Computed values

revPBE run on Ag3Cd (#194) finished: calculated band gap = 0.0 eV
r2SCAN meta-GGA run on hexagonal nickel selenide finished: lattice constant a = 3.653 Å, lattice constant c = 5.257 Å, density = 7.525 g/cm³, mean distance to the nearest neighbour = 2.485 Å, shortest distance between two atoms = 2.485 Å; vs observed: a = 3.66, c = 5.33 Å (NiAs type, composition may deviate from nominal), density 7.2 g/cm³ (hexagonal, 298 K)
DFT (PBEsol) run on Cd2SSe (#160), bismuth substituting for cadmium (BiCd) (next to 1 S and 3 Se), -3% biaxial strain in the (0001) plane (cubic {111}), 1 in 14 substituted finished: substitution energy = 2.2 eV
DFT (PBEsol) run on Al3PSb2 (#44), (100) facet, d_slab = 6.3 Å finished: electron affinity = 5.1 eV
DFT (PBE) run on LaHg2 (P6/mmm), Ca substituting for La, under -3% of biaxial strain in the (0001) plane, 1 in 12 finished: substitution energy = 0.0 eV
SCAN run on Be24HfMn (#12) (remark: doubtful: it includes the strain energy of another functional's geometry) finished: formation energy = -0.1 eV per atom
DFT (PBEsol) run on PdNi (#12), (001) facet, d_slab = 17.3 Å finished: work function = 5.0 eV
MS2 run on Cs6Cl5Br (Cmmm), neutral Cl vacancy (site 2 of 3), 24-atom cell, from the pure elements (remark: doubtful: it includes the strain energy of another functional's geometry) finished: formation energy = 4.5 eV
WC run on In3PAs2 (Imm2), (010) surface, 6.3 Å film finished: electron affinity = 4.5 eV
DFT-LDA run on 2H-molybdenum disulphide (#194), neutral molybdenum monovacancy (VMo), S-rich limit, 24-atom supercell (remark: doubtful: it includes the strain energy of another functional's geometry) finished: formation energy = 3.8 eV
DFT (PBE) run on Sn3SiSSe7 (#1) finished: volume = 32 Å³ per atom
DFT (PBE) run on Li2TaNbO6 (#148) (remark: doubtful: the cell's symmetry or starting geometry may have kept it from a lower structure) finished: calculated band gap = 2.8 eV
DFT (PBEsol) run on antimony oxybromide, atomically thin sheet finished: ionization energy = 6.6 eV
PBE+D3(BJ) run on BiIr2NbS8 (#31) finished: formation energy = -0.6 eV per atom
GFN1-xTB (tight binding) run on InAlP2 (#8) finished: volume = 24 Å³ per atom
DFT (PBE) run on WSiC2 (#186) finished: density of states within about 0.4 eV of the Fermi level = 0.394 states/eV per atom
HSEsol run on 1T-tin disulfide, atomically thin sheet, thickness of 5 layers finished: calculated smallest direct gap = 2.409 eV; vs observed: bulk SnS2 (CdI2 type (C6), P-3m1): smallest direct gap 2.88 eV (direct transition, optical absorption)
r2SCAN meta-GGA run on Ti (Fm-3m) finished: density of states within about 0.4 eV of the Fermi level = 1.552 states/eV per atom
r2SCAN meta-GGA run on In2Ga2PSbAs2 (#5) (remark: doubtful: it includes the strain energy of another functional's geometry) finished: energy of mixing from In2Ga2PAs3 and In2Ga2PSb3 in the C2 structure = 8.814 meV/atom
DFT (PBEsol) run on TaSiC2 (P3m1) (remark: doubtful: the average over energy may be far from the value at the Fermi level itself, and can even change the other way) finished: density of states within about 0.4 eV of the Fermi level = 0.241 states/eV per atom
PET-OMAD-S (machine-learned potential) run on BeTiCTe (R3m), neutral C vacancy, 28-atom cell, from the pure elements finished: formation energy = -2.3 eV
DFT (PBEsol) run on YSc3In4Al4N12 (#156) finished: density = 6.053 g/cm³, mean distance to the nearest neighbour = 2.171 Å, lattice constant a = 6.301 Å, lattice constant c = 7.652 Å, mean distance from Sc to its 6 nearest neighbours = 2.227 Å, mean distance from Y to its 6 nearest neighbours = 2.291 Å
PBE+rVV10L run on Sn5SiGe6 (P31m), neutral Sn vacancy (site 1 of 2), 36-atom cell, from the pure elements (remark: doubtful: it includes the strain energy of another functional's geometry) finished: formation energy = 1.7 eV
DFT (PBEsol) run on Be2MnCo (#225), neutral manganese monovacancy (VMn), 32 atoms/cell finished: mean outward shift of the defect site's first shell of neighbours = -0.186 Å, largest shift of a host atom = 0.186 Å
r²SCAN+rVV10 run on TaNbVN3 (P-6), S substituting for N, 16.7% S finished: density of states within about 0.4 eV of the Fermi level = 0.366 states/eV per atom
PBE+D3(BJ) run on Mo4Se5S3 (Cm), sheet, 1 layer (remark: doubtful) finished: ionization energy = 5.4 eV
DFT (PBE) run on Si3CGe2 (#156), neutral germanium monovacancy (VGe) (site 1 of 2), 24-atom cell, chemical potentials of the pure elements (remark: doubtful: it includes the strain energy of another functional's geometry) finished: formation energy = 0.6 eV
DFT (PBEsol) run on cadmium tin phosphide (#160), indium substituting for cadmium (InCd), on 1 of 7 sublattice sites finished: lattice constant a = 4.190 Å, lattice constant c = 20.12 Å, mean distance from the doped site to its 4 nearest neighbours = 2.537 Å, change in volume per atom = 0.680 %
DFT (PBEsol) run on ThTiB4 (#65), carbon substituting for boron (CB) (site 2 of 3), 12.5% C-doped finished: density of states within about 0.4 eV of the Fermi level = 0.269 states/eV per atom
PBE+D3(BJ) run on 1T-titanium diselenide (#164), bismuth substituting for selenium (BiSe), on 1 of 18 sublattice sites finished: density of states within about 0.4 eV of the Fermi level = 0.429 states/eV per atom
HSE06@PBE run on cubic boron arsenide finished: calculated smallest direct gap = 4.076 eV; vs observed: smallest direct gap 4.12 eV (298 K, ellipsometry)
PET-OMat-S (machine-learned potential) run on MnFe2Co (Imm2), (010) surface, 8.1 Å film finished: surface energy = 2.4 J/m²